Computed values

* Zr5Ti4Ir4 (I4/m): DFT (r2SCAN) number of electrons outside the atoms per formula unit 0.10